Simulation summary

Calculations on the band of the twist of CH2 bonded to C and Mo (mixed with the rock of CH3 bonded to C; one mode per cell) at the reacting site after the step O-MoCl4* + AlEt3 → O-MoEtCl3* + AlEt2Cl (earlier: MoCl5 binds at O-H and loses Cl as HCl) on SiO2(101) (α-cristobalite, 4.9 single silanols/nm²) (1.6 nm² cell) with GGA-PBEsol (remark: such values missed their lab check in r2SCAN+rVV10; another conformer than in r2SCAN+rVV10; the product may have lower forms) yield a band position (harmonic approximation) of 842 1/cm.
Calculations on the band of the O-H stretch of hydrogen-bonded OH bonded to two Al (the lower in wavenumber of 2 such; 3 modes per cell) at the reacting site before the step O-SiMe3* + ZnEt2 → O-ZnEt* + SiMe3Et (earlier: SiMe3(NMe2) binds at O-H and loses NMe2 as HNMe2) on hydroxylated α-Al2O3(0001), with 15.3 bridging OH per nm² (1.4 nm² cell) with GGA-PBEsol (remark: such values missed their lab check in r2SCAN+rVV10) yield an intensity-weighted mean harmonic frequency of 3408 1/cm.
With r²SCAN, we obtain for the N–B complex (N_i–B_Al) in w-AlN (charge +3, Cs symmetry, local vibrational mode: the highest of 5, shared by the defect's N and B) (remark: the structure may be metastable in r2SCAN) a harmonic wavenumber ν̃ of 1366 1/cm, a ν̃_harm (¹⁴N → ¹⁵N at the defect's N) of 1338 1/cm, a harmonic local-mode frequency with boron-10 substituted for the defect's boron-11 atom of 1376 1/cm and a harmonic frequency with ¹⁵N substituted for ¹⁴N at an N site 1.30 Å from the defect N atom of 1357 1/cm.
Calculations on a loss peak (mostly the symmetric C-H stretch of CH3 bonded to Al and Rh) in the infrared difference spectrum (after less before, reacting groups only, field normal to the surface, 20 cm-1 line width) of the step Cl* + AlMe2* → AlMe2Cl (earlier: AlMe2Cl monomer dissociates at its bond to Cl) on uncovered (111) face of rhodium (1.0 nm² cell) with r2SCAN+rVV10 (remark: such values missed their lab check in r2SCAN+rVV10; the product may have lower forms) yield a band position (harmonic approximation) of 2948 1/cm.